[r2SCAN] TaW3Mo4 (No. 47), neutral Ta monovacancy (V_Ta), 32-atom supercell: average displacement of first-nearest-neighbor atoms away from the defect site = -0.033 Å, maximum host-atom displacement Δr_max = 0.038 Å
[r2SCAN] Sc2HfN3 (No. 164), neutral Sc monovacancy (V_Sc), 24-atom supercell: average displacement of first-nearest-neighbor atoms away from the defect site = 0.114 Å, maximum host-atom displacement Δr_max = 0.120 Å
[r2SCAN] WMo (Amm2), neutral Mo-on-W antisite (site 3 of 3), 36-atom cell: average displacement of first-nearest-neighbor atoms away from the defect site = -0.002 Å, maximum host-atom displacement Δr_max = 0.002 Å
[r2SCAN] Ga8P2As3Sb3 (No. 6), neutral Ga monovacancy (V_Ga) (site 4 of 8), 32-atom supercell: average displacement of first-nearest-neighbor atoms away from the defect site = -0.163 Å, maximum host-atom displacement Δr_max = 0.515 Å
[r2SCAN] TaRh (No. 129), neutral Rh monovacancy (V_Rh), 32-atom supercell: average displacement of first-nearest-neighbor atoms away from the defect site = -0.028 Å, maximum host-atom displacement Δr_max = 0.053 Å
[r2SCAN] Cs3GeF7 (No. 127), neutral Cs monovacancy (V_Cs) (10-fold site), 44-atom supercell: average displacement of first-nearest-neighbor atoms away from the defect site = 0.126 Å, maximum host-atom displacement Δr_max = 0.356 Å
[r2SCAN] Fe4Co2Pt5Ni5 (No. 38), neutral Ni-on-Co antisite (Ni_Co) (next to 4 Fe and 8 Ni), 32-atom supercell: average displacement of first-nearest-neighbor atoms away from the defect site = -0.001 Å, maximum host-atom displacement Δr_max = 0.022 Å
[HSE06] Zn2SSe (No. 6), neutral Se-on-S antisite (Se_S) (site 3 of 4), 32-atom supercell: average displacement of first-nearest-neighbor atoms away from the defect site = 0.078 Å, maximum host-atom displacement Δr_max = 0.089 Å